- hydrogenated amorphous silicon, with 10% H (modelled as H12Si108), reaction Si-Si + H2S → Si-SH + H-Si of one molecule with one Si-Si bond, at one 2.45 Å bond picked for a low product, with the attacked Si bonded to 1 H and 3 Si, and the leaving Si to 4 Si at angles of 109°, 119° and 122° to the bond: PBE0-D3(BJ) on r²SCAN+rVV10 geometries (remark: barely checked against measurements; a learned potential made the glass; other bonds change too; probably about 0.2 eV too low, to judge by coupled cluster on molecules) activation energy E<sub>a</sub> from the lowest-energy pre-reaction state at the bond 1.58 eV
- amorphous Ga-Zn oxide (Ga:Zn = 5:1), O atom (bonded to 2 Ga and 1 Zn; 3.39 Å from the defect) at an O vacancy (charge 0; the missing O was bonded to 1 Ga and 2 Zn; nearest metals Ga at 1.5 Å, Zn at 1.6 Å, Zn at 2.5 Å, Ga at 3.2 Å and Ga at 3.5 Å): HSE06 on r²SCAN geometries (remark: such values missed their lab check; a learned potential made the glass) ¹⁷O quadrupolar coupling constant C_Q 5.91 MHz
- amorphous InGaZn<sub>4</sub>O<sub>7</sub> with an amorphous Al<sub>2</sub>O<sub>3</sub> overlayer, Al atom (bonded to 5 O at 1.82 to 1.92 Å; 4.6 Å from the defect's centre; 2.2 Å into the amorphous Al2O3 from the interface) at an O vacancy with added H (charge +3; 2.6 Å into the amorphous Al2O3 from the interface) in a stack: PBEsol ΔSCF on HSE06 geometries (remark: atoms' shifts narrowly missed their lab check; one small model of the interface; includes a wider rearrangement of the stack; atoms move off their sites; the passivant doesn't stay bonded at the defect; the frozen core made Al's shifts 12% off in test molecules) Al 2p core-level shift (CLS) referenced to the same atom in the defect-free cell 0.92 eV, initial-state term of ΔE<sub>B</sub>(Al 2p) relative to the same atom in the defect-free model 0.86 eV, ΔE<sub>B</sub>^final(Al 2p), screening term only, vs. the same atom without the defect 0.06 eV
- P–O bond cleavage in PO(OH)<sub>2</sub>-OPO(OH)<sub>2</sub> (a cluster model of phosphosilicate glass) by H<sub>3</sub>PO<sub>4</sub> in aqueous solution, 3 additional explicit water molecules, 1 M etchant, associative mechanism: ωB97M-V/SMD//B3LYP-D4 (remark: this method missed its lab check) E<sub>el</sub>(reactant complex) − E<sub>el</sub>(separated reactants) -83.0 kJ/mol, electronic energy of the first saddle point (P–O bond making with H transfer) relative to the separated-reactant asymptote 5.7 kJ/mol, E<sub>el</sub>(adduct intermediate) − E<sub>el</sub>(separated reactants) -15.5 kJ/mol, electronic energy of TS2 (P-O bond cleavage and H transfer) relative to the separated reactants -6.6 kJ/mol, electronic energy ΔE of the product complex referenced to the free reactants -89.8 kJ/mol
- the reaction Ru(cod)(CO)3* → Ru(cod)(CO)2* + CO* on Ru(0001) precovered with 10.1 H per nm², 1.59 nm² cell, cod: 1,5-cyclooctadiene: optB88-vdW//rev-vdW-DF2 (remark: the same calculation in rev-vdW-DF2 missed its lab check on clean surfaces' barriers; the search may have missed a lower arrangement of the layer) apparent activation barrier, referenced to the gas-phase reactant -3.23 eV
- loss of one H atom from adsorbed CH<sub>3</sub>C(CH<sub>2</sub>)NH to the Hf/N-terminated HfN(100) surface, leaving CH<sub>2</sub>C(CH<sub>2</sub>)NH* and H*: r²SCAN+rVV10//rev-vdW-DF2 (remark: the same calculation in rev-vdW-DF2 missed its lab check) activation energy from the adsorbed reactant 1.15 eV
- amorphous-phase In<sub>2</sub>O<sub>3</sub>, reaction In-O + H2S → In-SH + H-O of one molecule with one In-O bond, at one representative 2.1 Å In–O bond, attacked In coordinated by 5 O, leaving O by 4 In at 99°, 106° and 126° to that bond: rev-vdW-DF2 on r²SCAN+rVV10 geometries (remark: not checked against measurements; a learned potential made the glass; other bonds change too; the search is unsure in glasses with a metal; includes a lasting rearrangement of the glass) insertion energy of the intact molecule from the gas phase to a site beside the bond in the empty glass 3.88 eV
- amorphous multicomponent oxide with In, Ga and Zn cations in a mole ratio of 3:2:1, O atom (bonded to 3 In and 1 Zn; 2.62 Å from the defect) at interstitial H (charge +1; as a hydroxyl; nearest metals Ga at 2.2 Å, Ga at 2.4 Å, Zn at 2.5 Å, In at 3.0 Å and In at 3.0 Å): LAK on r²SCAN geometries (remark: such values missed their lab check; a learned potential made the glass) ¹⁷O quadrupolar coupling constant C_Q 2.26 MHz
- WCl<sub>3</sub>F<sub>2</sub> + HF → WCl<sub>2</sub>F<sub>3</sub> + HCl (gas-phase protonolysis): ωB97X-D3(BJ) S(products) − S(reactants) at 298 K and 1 bar 10.0 J/(mol K), zero-point energy difference (products minus reactants) -4.4 kJ/mol
- cubic SrTiO<sub>3</sub>, niobium on the strontium site, chemical potentials referenced to the elemental phases: HSE06 (remark: a hybrid suits this metal reservoir poorly; not checked against measurements) E<sub>form</sub> (E<sub>F</sub> at midgap) -0.11 eV, most stable charge state with the Fermi level at midgap 3 e, formation energy (charge +3, Fermi level at VBM) -5.10 eV, formation energy (charge +2, Fermi level at VBM) -2.34 eV, formation energy (charge +1, Fermi level at VBM) 0.97 eV
- aluminum nitride AlN (P6<sub>3</sub>mc), ordered alloy formed by replacing 1 out of every 8 N atoms with Bi, B4 parent lattice, cell formula Al<sub>8</sub>N<sub>7</sub>Bi, cell symmetry P3m1, total charge 0, tensile axis [0001], uniaxial stress conditions: r2SCAN E<sub>strain</sub> at tensile strain ε = 10% 99.2 meV per atom
- CH<sub>3</sub> adsorbed on the Si-terminated C54-TiSi<sub>2</sub>(111) surface precovered with 8.8 Si atoms/nm², in-plane cell area 1.36 nm²: rev-vdW-DF2 q<sub>Bader</sub>(ads) -0.59 e, adsorption-induced work function change -0.28 eV, largest harmonic frequency of the adsorbed species 3032 cm^-1
- gaseous NbI3, name: niobium triiodide: binary-encounter-Bethe (BEB) theory on G0W0 levels//ωB97X-D3(BJ) (remark: not checked against measurements) total electron-impact ionization cross section Q<sub>ion</sub>(8 eV) 0.0239 Å², total electron-impact ionization cross section Q<sub>ion</sub>(10 eV) 0.430 Å², total electron-impact ionization cross section Q<sub>ion</sub>(12 eV) 2.78 Å², total electron-impact ionization cross section Q<sub>ion</sub>(15 eV) 7.40 Å², total electron-impact ionization cross section Q<sub>ion</sub>(20 eV) 12.9 Å², total electron-impact ionization cross section Q<sub>ion</sub>(30 eV) 19.0 Å²
- interstitial C atom close to the interface between SiO<sub>2</sub> and 4H-SiC(1-100), 1.2 Å into amorphous SiO<sub>2</sub> from interface 2, bonded to 1 C + 3 Si at charge +2 and to 4 Si at charge -2: HSE06 (remark: one site in one model; the defect moves or rebonds away from this site) total spin moment in charge state +1 1 μ_B, d(C–Si), shortest bond of the C atom, q = +1 1.837 angstrom, q<sub>IAO</sub>(C), charge state +1 -1.11 e, largest Hirshfeld atomic magnetic moment, on C, in charge state +1 0.57 μ_B
- bare Cu2O(111), surface Cu atom (bonded to O, and to Cl of the adsorbate; 0.7 Å below the adsorbate-free surface's top heavy atom) beside reacted SiH2Cl2 (split into ClH2Si (on Cu and O) and Cl (on Cu)), coverage 0.81 per nm²: PBEsol ΔSCF on r²SCAN+rVV10 geometries (remark: its lab check passed, but had no case like this; another termination may be more stable; the surface is metastable, as it has a lower form; includes a rearrangement of the slab; its calibration, in a metal, may not carry over; other products may be lower; less sure for a transition metal in a compound) binding energy E<sub>b</sub> of the copper 2p3/2 level with respect to the vacuum level of the surface without adsorbates (calibrated to one measured line) 937.72 eV
- (La, Al) co-substituted perovskite BaTiO<sub>3</sub> (3 La on Ba sites and 3 Al on Ti sites per 8 formula units), single SQS, zero stress, Cm, pseudocubic a ≤ b ≤ c, monodomain, 0 K, clamped: PBEsol (remark: the same calculation in r2SCAN+rVV10 missed its lab check; a very soft mode makes the permittivity uncertain along one axis; functionals disagree over twofold along one direction; the cell is polar, so this may be a frozen ferroelectric's response) smallest principal value of the zero-frequency dielectric tensor 68.2, second-largest eigenvalue of the total (electronic + ionic) dielectric tensor 302, static dielectric constant κ along the highest-permittivity principal axis 451